Computed values

Formula, Case, Functional, Remark, Result
non-crystalline In–Ga–Zn oxide with [In]:[Ga]:[Zn] = 1:1:2, "O atom (bonded to 1 In and 2 Ga; 3.55 Å from the defect) at interstitial H (charge -1; as a hydroxyl; nearest metals Zn at 2.4 Å, Zn at 2.5 Å, Zn at 2.5 Å, Ga at 2.5 Å and Zn at 2.9 Å)", r²SCAN, "such values missed their lab check; a learned potential made the glass; it may ionize in a larger cell; metals trap two of the electrons, and in HSE06 such forms are almost never as stable as charge +1", NQCC C_Q for ¹⁷O 5.21 MHz; asymmetry parameter of the nuclear quadrupole interaction 0.54
amorphous Ga-Zn mixed oxide with a molar Ga-to-Zn ratio of 1:1, "O atom (bonded to 2 Ga and 2 Zn; 2.90 Å from the defect) at an O vacancy holding one H (charge -1; as H on metal; the missing O was bonded to 1 Ga and 2 Zn; nearest metals Zn at 1.5 Å, Zn at 2.1 Å, Ga at 2.7 Å, Ga at 2.9 Å and Ga at 3.4 Å)", HSE06 on r2SCAN geometries, such values missed their lab check; a learned potential made the glass; metals trap two of the electrons, NQCC C_Q for ¹⁷O 3.56 MHz
non-crystalline In–Ga–Zn oxide with [In]:[Ga]:[Zn] = 2:3:1, "O atom (bonded to 2 In, 1 Ga and 1 Zn; 3.73 Å from the defect) at interstitial H (charge +1; as a hydroxyl; nearest metals Ga at 2.3 Å, In at 2.6 Å, In at 2.7 Å, In at 2.9 Å and In at 2.9 Å)", r²SCAN, such values missed their lab check; a learned potential made the glass, NQCC C_Q for ¹⁷O -1.19 MHz; asymmetry parameter of the nuclear quadrupole interaction 0.81
amorphous In-Ga mixed oxide with a molar In-to-Ga ratio of 1:1, "O atom (bonded to 3 In; 2.95 Å from the defect) at an O vacancy holding two H (charge +2; as one H on metal and a hydroxyl; the missing O was bonded to 2 In and 2 Ga; nearest metals Ga at 2.0 Å, In at 2.3 Å, Ga at 2.3 Å, In at 3.0 Å and In at 3.3 Å)", LAK on r2SCAN geometries, such values missed their lab check; a learned potential made the glass, NQCC C_Q for ¹⁷O 3.68 MHz
amorphous In-Ga mixed oxide with a molar In-to-Ga ratio of 2:1, "O atom (bonded to 3 In; 3.31 Å from the defect) at an O vacancy holding one H (charge +1; as H on metal; the missing O was bonded to 1 In and 2 Ga; nearest metals In at 1.6 Å, Ga at 1.9 Å, Ga at 3.2 Å, In at 3.2 Å and Ga at 3.3 Å)", r²SCAN, such values missed their lab check; a learned potential made the glass; includes a lasting rearrangement of the glass, NQCC C_Q for ¹⁷O 5.22 MHz; asymmetry parameter of the nuclear quadrupole interaction 0.36
non-crystalline In–Ga–Zn oxide with [In]:[Ga]:[Zn] = 2:1:2, "O atom (bonded to 2 In and 2 Ga at 1.98 to 2.33 Å), melt-quench model no. 6, without defects", LAK on r2SCAN geometries, such values missed their lab check; a learned potential made the glass, NQCC C_Q for ¹⁷O 1.76 MHz
non-crystalline In–Ga–Zn oxide with [In]:[Ga]:[Zn] = 3:2:1, "O atom (bonded to 2 In, 1 Ga and 1 Zn; to 3 In, 1 Ga and 1 Zn without the defect; 3.92 Å from the defect) at interstitial H (charge -1; as a hydroxyl; nearest metals Ga at 2.3 Å, Ga at 2.5 Å, In at 2.6 Å, In at 3.1 Å and In at 3.2 Å)", r²SCAN, "such values missed their lab check; a learned potential made the glass; metals trap two of the electrons, and in HSE06 such forms are almost never as stable as charge +1; includes a lasting rearrangement of the glass", NQCC C_Q for ¹⁷O 2.57 MHz; asymmetry parameter of the nuclear quadrupole interaction 0.83
amorphous Ga-Zn mixed oxide with a molar Ga-to-Zn ratio of 5:1, "O atom (bonded to 3 Ga; 3.12 Å from the defect) at an O vacancy holding one H (charge -1; as H on metal; the missing O was bonded to 2 Ga and 1 Zn; nearest metals Ga at 1.4 Å, Ga at 1.8 Å, Zn at 2.8 Å, Ga at 3.2 Å and Ga at 3.3 Å)", LAK on r2SCAN geometries, such values missed their lab check; a learned potential made the glass; metals trap two of the electrons, NQCC C_Q for ¹⁷O 6.07 MHz
amorphous In-Ga-Zn oxide (In:Ga:Zn = 1:2:1), "O atom (bonded to 3 In and 1 Ga; 3.92 Å from the defect) at an O vacancy holding one H (charge -1; as H on metal; the missing O was bonded to 1 In, 1 Ga and 1 Zn; nearest metals In at 1.6 Å, Zn at 1.9 Å, Ga at 2.1 Å, Ga at 3.1 Å and Ga at 3.3 Å)", r²SCAN, "such values missed their lab check; a learned potential made the glass; it may ionize in a larger cell; metals trap two of the electrons, and in HSE06 such forms are almost never as stable as charge +1; includes a lasting rearrangement of the glass; the sign means little, as η is near 1", NQCC C_Q for ¹⁷O -2.88 MHz; asymmetry parameter of the nuclear quadrupole interaction 0.90
amorphous In-Ga-Zn oxide (In:Ga:Zn = 5:1:6), "O atom (bonded to 2 In and 2 Zn; 2.91 Å from the defect) at interstitial H (charge +1; as a hydroxyl; nearest metals Ga at 2.4 Å, In at 2.6 Å, Zn at 2.9 Å, In at 3.1 Å and In at 3.2 Å)", r²SCAN, such values missed their lab check; a learned potential made the glass, NQCC C_Q for ¹⁷O 3.88 MHz; asymmetry parameter of the nuclear quadrupole interaction 0.42
amorphous In-Ga mixed oxide with a molar In-to-Ga ratio of 3:1, "O atom (bonded to 4 In; 2.75 Å from the defect) at interstitial H (charge +1; as a hydroxyl; nearest metals Ga at 2.4 Å, In at 2.6 Å, In at 2.7 Å, In at 2.8 Å and In at 3.1 Å)", LAK on r2SCAN geometries, "such values missed their lab check; a learned potential made the glass; the sign means little, as η is near 1", NQCC C_Q for ¹⁷O -2.18 MHz
non-crystalline In–Ga–Zn oxide with [In]:[Ga]:[Zn] = 4:1:1, "O atom (bonded to 2 In, 1 Ga and 1 Zn; 3.04 Å from the defect) at an O vacancy with one H 3.6 Å away (charge -1; as H on metal; the missing O was bonded to 2 In, 1 Ga and 1 Zn; the metals nearest to the vacant site are Zn at 1.8 Å, In at 1.8 Å, Zn at 2.5 Å, In at 2.7 Å and In at 3.5 Å)", HSE06 on r2SCAN geometries, "such values missed their lab check; a learned potential made the glass; it may ionize in a larger cell; metals trap two of the electrons, and in HSE06 such forms are almost never as stable as charge +1", NQCC C_Q for ¹⁷O 2.29 MHz
amorphous InGaZnO4 (cooled at 3 K/ps), "O atom (bonded to 2 In and 2 Ga; 3.01 Å from the defect) at interstitial H (charge -1; as a hydroxyl; nearest metals Ga at 2.4 Å, Zn at 2.4 Å, In at 2.5 Å, In at 2.8 Å and Ga at 3.3 Å)", r²SCAN, "such values missed their lab check; a learned potential made the glass; it may ionize in a larger cell; metals trap two of the electrons, and in HSE06 such forms are almost never as stable as charge +1; includes a lasting rearrangement of the glass", NQCC C_Q for ¹⁷O 2.67 MHz; asymmetry parameter of the nuclear quadrupole interaction 0.70
amorphous In-Ga-Zn oxide (In:Ga:Zn = 1:4:1), "O atom (bonded to 2 Ga and 1 Zn; 2.88 Å from the defect) at an O vacancy holding two H (charge 0; as two H on metals; the missing O was bonded to 3 Ga; nearest metals Ga at 2.1 Å, Ga at 2.3 Å, Ga at 2.9 Å, Zn at 3.0 Å and Ga at 3.2 Å)", LAK on r2SCAN geometries, such values missed their lab check; a learned potential made the glass; includes a lasting rearrangement of the glass, NQCC C_Q for ¹⁷O 5.13 MHz
amorphous In-Ga-Zn oxide (In:Ga:Zn = 3:1:1), "O atom (bonded to 3 In and 1 Zn; 2.77 Å from the defect) at interstitial H (charge -1; as H on metal; nearest metals Zn at 1.9 Å, In at 1.9 Å, In at 2.1 Å, In at 3.1 Å and In at 3.2 Å)", r²SCAN, such values missed their lab check; a learned potential made the glass; usually not the lowest form at this charge; includes a lasting rearrangement of the glass, NQCC C_Q for ¹⁷O 2.67 MHz; asymmetry parameter of the nuclear quadrupole interaction 0.56
amorphous In-Ga mixed oxide with a molar In-to-Ga ratio of 1:2, "O atom (bonded to 3 Ga; 2.19 Å from the defect) at an O vacancy (charge +2; the missing O was bonded to 3 Ga; nearest metals Ga at 1.9 Å, Ga at 2.1 Å, Ga at 2.4 Å, Ga at 3.1 Å and In at 3.3 Å)", LAK on r2SCAN geometries, such values missed their lab check; a learned potential made the glass, NQCC C_Q for ¹⁷O 5.68 MHz